1. Ni(CH3CH(CH3)NC(CH2)NCH(CH3)CH3)/NiSi(111) (Ni/Si-terminated): rev-vdW-DF2 (remark: this method missed its lab check) reaction energy to form it from solid nickel and gaseous CH4, NH3 and H2 4.88 eV
2. AlH2/NiAl(110) with mixed Al/Ni termination: RPBE//rev-vdW-DF2 (remark: the same calculation in rev-vdW-DF2 missed its lab check) reaction energy for formation from Al(s) and H2(g) -0.36 eV
3. H interstitial near the interfaces of a Hf0.5Zr0.5O2/SiO2/Si(001) gate stack, 1.6 Å into the amorphous SiO2 from interface 1, the upper (001) face of Si against SiO2, bonded to 1 Si at charge +1, bonded to 1 Si at charge -1, Fermi level at the VBM of Si, against H2 molecules: r2SCAN (remark: one site in one model; probably a metastable form; not checked against measurements) formation energy (q = 0) 2.32 eV
4. an O vacancy near the interface of SiO2 on Si3N4, 2.6 Å into the amorphous SiO2 from interface 2, at a site bonded to 2 Si, Fermi level at the VBM of amorphous Si3N4, against O2 molecules: r2SCAN (remark: one site in one model; not converged with the cell's size; not checked against measurements) formation energy (q = +2) 4.69 eV
5. Ru(C2H5)F4 adsorbed on the Ru(0001) surface: optB88-vdW//rev-vdW-DF2 (remark: the same calculation in rev-vdW-DF2 missed its lab check) reaction energy to form it from solid ruthenium and gaseous CH4, HF and H2 0.48 eV
6. Ir(CH3C(CH2)CH3)(CO)3 adsorbed on IrAl(110) terminated by both Al and Ir atoms: RPBE//rev-vdW-DF2 (remark: the same calculation in rev-vdW-DF2 missed its lab check) reaction energy to form it from solid iridium and gaseous CH4, H2O and H2 8.79 eV
7. O at an interstitial site in amorphous In-Ga-Zn oxide (In:Ga:Zn = 2:1:2 at. ratio), site with a peroxide configuration at q = 0, O–Zn and O–In bonds of 2.00 and 2.14 Å on one O and 1.93 and 2.27 Å on the other, respectively, E_F at the CBM, referenced to ½O2: HSE06 (relaxed in HSE06) (remark: a learned potential made the glass; not checked against measurements, and a related check on crystals missed; one site in one model) defect formation energy, q = 0 0.64 eV, defect formation energy, q = -1 0.71 eV, defect formation energy, q = -2 -0.11 eV
8. self-trapped holes (a peroxide at charge +2) in amorphous In-Ga-Zn oxide (In:Ga:Zn = 3:2:1), on atoms within a few Å of an O site at the top of the valence band, originally bonded to Zn at 1.90 Å, Ga at 1.90 Å, Zn at 1.97 Å, In at 2.18 Å, Fermi level at the conduction band minimum, against the perfect film: r2SCAN (remark: a learned potential made the glass; not checked against measurements, and a related check on crystals missed; a single hole may be bound too weakly; one site in one model; includes a lasting rearrangement of the glass) defect formation energy, q = +1 1.27 eV
9. CCCHCHCHO adsorbed on the Cu(111) surface: RPBE//rev-vdW-DF2 (remark: the same calculation in rev-vdW-DF2 missed its lab check) energy of formation from CH4(g), H2O(g) and H2(g) 9.47 eV
10. F-for-O substitution in amorphous Ga-Zn oxide with 2 Ga to every 1 Zn, O site, d(Ga–O) = 1.86, 1.92, 2.02 Å in the defect-free cell, E_F = E_CBM, chemical potentials from ½F2 and ½O2: DD-PBE0 (remark: a learned potential made the glass; not checked against measurements; one site in one model) defect formation energy, q = +1 0.25 eV, defect formation energy, q = -1 -0.75 eV
11. one added water molecule (whole or as two hydroxyls) in amorphous In-Ga oxide (In:Ga = 1:5), at a site beside a void where it rests at charge 0 as two hydroxyls, with O bonded to Ga at 1.88 Å, Ga at 1.90 Å, and O bonded to Ga at 1.96 Å, Ga at 2.10 Å, Fermi level at the conduction band minimum, against water vapour: r2SCAN (remark: a learned potential made the glass; not checked against measurements, and a related check on crystals missed; without dispersion; one site in one model) defect formation energy, q = 0 -1.27 eV
12. TaI2 adsorbed on the N termination of epsilon-TaN(10-11): RPBE//rev-vdW-DF2 (remark: the same calculation in rev-vdW-DF2 missed its lab check; some starts fell apart, so it may be short-lived) energy of formation from Ta(s), HI(g) and H2(g) -2.73 eV
13. CH3C(O)2CHC(CH3)O adsorbed on Mo(321): r²SCAN+rVV10//rev-vdW-DF2 (remark: the same calculation in rev-vdW-DF2 missed its lab check; some starts fell apart, so it may be short-lived) energy of formation from CH4(g), H2O(g) and H2(g) 1.65 eV
14. atomic H adsorbed on Al-terminated θ-CuAl2(001) precovered with 2.7 (Cp) per nm², cell cross-section 1.83 nm^2: RPBE//rev-vdW-DF2 (remark: the same calculation in rev-vdW-DF2 missed its lab check on clean surfaces) formation energy with H2(g) as the reference state 0.13 eV
15. O-site Cl dopant in amorphous InGaZnO (In/Ga/Zn = 2/2/1), at an O site originally bonded to In at 2.12 Å, Zn at 2.13 Å, In at 2.19 Å, In at 2.25 Å, Fermi level at the conduction band minimum, against ½Cl2 and ½O2: HISS (remark: a learned potential made the glass; not checked against measurements; one site in one model) defect formation energy, q = +1 1.73 eV
16. SiCl2N(CH3)2 adsorbed on the Si-terminated TiSi(210) surface (b < c < a): RPBE//rev-vdW-DF2 (remark: the same calculation in rev-vdW-DF2 missed its lab check) E_form relative to CH4, NH3, SiH4, HCl and H2 gases 0.20 eV
17. TiCl* on Al-terminated Al3Ti(110): optB88-vdW//rev-vdW-DF2 (remark: the same calculation in rev-vdW-DF2 missed its lab check) energy of formation from Ti(s), HCl(g) and H2(g) -1.62 eV
18. O at an interstitial site in amorphous In-Ga-Zn oxide (In:Ga:Zn = 1:3:6 at. ratio), at a site where it rests at charge 0 as a peroxide ion, with O bonded to Zn at 1.92 Å, Zn at 1.95 Å, Zn at 2.24 Å, and O bonded to Zn at 1.98 Å, Zn at 2.10 Å, Fermi level at the conduction band minimum, against ½O2: DD-PBE0 (remark: a learned potential made the glass; not checked against measurements, and a related check on crystals missed; a single hole may be bound too weakly; one site in one model; includes a lasting rearrangement of the glass) defect formation energy, q = -1 0.15 eV
19. Ru(CH3C(CH)C(CH2)CH3) adsorbed on Ru/Si-terminated CsCl-type RuSi(110): r²SCAN+rVV10//rev-vdW-DF2 (remark: the same calculation in rev-vdW-DF2 missed its lab check) energy of formation from Ru(s), CH4(g) and H2(g) 6.42 eV
20. CH on Si-terminated C54-TiSi2(111): optB88-vdW//rev-vdW-DF2 (remark: the same calculation in rev-vdW-DF2 missed its lab check) energy of formation from CH4(g) and H2(g) 1.12 eV
21. F at an interstitial site in amorphous In-Ga-Zn oxide (In:Ga:Zn = 2:3:1 at. ratio), fluoride site at q = -1, bond lengths F–Ga 1.99 Å and F–In 2.10 Å, E_F at the CBM, referenced to ½F2: r2SCAN (remark: a learned potential made the glass; not checked against measurements; one site in one model) defect formation energy, q = -1 -2.97 eV
22. N-for-O substitution in amorphous In-Zn oxide with 1 In to every 2 Zn, O site, d(Zn–O) = 1.86, 1.90, 1.90 Å in the defect-free cell, E_F = E_CBM, chemical potentials from ½N2 and ½O2: r2SCAN (remark: a learned potential made the glass; not checked against measurements, and a related check on crystals missed; one site in one model) defect formation energy, q = +1 4.79 eV, defect formation energy, q = -1 4.33 eV
23. H_i point defect near the interface of a-Al2O3 on a-SiO2, 2.5 Å from interface 2 in a-Al2O3, bonded to 1 O for q = +1 and to 2 Al for q = -1, E_F at the VBM of a-Al2O3, relative to H2 molecules: r2SCAN (remark: one site in one model; its depth differs with its charge; not checked against measurements) formation energy (q = +1) -1.80 eV
24. Cl at an interstitial site in amorphous In-Ga-Zn oxide (In:Ga:Zn = 1:1:2 at. ratio), where the charge -1 state is a chloride ion with Cl bound to one Zn at 2.37 Å and one In at 2.68 Å, Fermi energy at the conduction band edge, relative to half a Cl2 molecule: r2SCAN (remark: a learned potential made the glass; not checked against measurements; one site in one model) defect formation energy, q = -1 -1.60 eV
25. BBB* on Al-terminated Al3Ta(110): optB88-vdW//rev-vdW-DF2 (remark: the same calculation in rev-vdW-DF2 missed its lab check) energy of formation from BH3(g) and H2(g) -0.72 eV
26. BH adsorbed on the Ir(111) surface: rev-vdW-DF2 (remark: this method missed its lab check) energy of formation from BH3(g) and H2(g) -2.21 eV
27. the Rh vacancy on fcc Rh(110), ideal cut: RPBE (remark: not checked against measurements) formation energy, with the bulk as the reference state 0.46 eV
28. ScCpCl adsorbed on Sc/Si-terminated ScSi(010) (axes c < a < b): optB88-vdW//rev-vdW-DF2 (remark: the same calculation in rev-vdW-DF2 missed its lab check; the program warned about an electronic state) reaction energy to form it from solid scandium and gaseous CH4, HCl and H2 0.99 eV
29. one extra H2O molecule (intact or dissociated into two OH groups) in low-density a-InGaZnO4 (5.53 g/cm³), at a site beside a void where it rests at charge 0 as two hydroxyls, with O bonded to Zn at 1.96 Å, In at 2.22 Å, and O bonded to In at 2.23 Å, In at 2.23 Å, In at 2.57 Å, Fermi level at the conduction band minimum, against water vapour: DD-PBE0 (remark: a learned potential made the glass; not checked against measurements, and a related check on crystals missed; without dispersion; one site in one model; includes a lasting rearrangement of the glass) defect formation energy, q = 0 -1.28 eV
30. F-for-O substitution in amorphous In-Ga oxide with 1 In to every 2 Ga, O site originally coordinated by two Ga (1.94, 1.97 Å) and one In (2.19 Å), Fermi level at the CBM, referenced to ½F2 and ½O2: HSE06 (relaxed in HSE06) (remark: a learned potential made the glass; not checked against measurements; one site in one model; includes a lasting rearrangement of the glass) defect formation energy, q = -1 0.59 eV
31. adsorbed MoO(NH2)Cl3 on β-phase Mo2N(001) with a mixed Mo–N termination: optB88-vdW//rev-vdW-DF2 (remark: the same calculation in rev-vdW-DF2 missed its lab check) energy of formation from Mo(s), HCl(g), NH3(g), H2O(g) and H2(g) -7.29 eV
32. surface-bound Si(CH3)2(OC(CH3)(CHC(CH3)(O))) on Co(0001): RPBE//rev-vdW-DF2 (remark: the same calculation in rev-vdW-DF2 missed its lab check) formation energy w.r.t. CH4(g) + H2O(g) + SiH4(g) + H2(g) 7.17 eV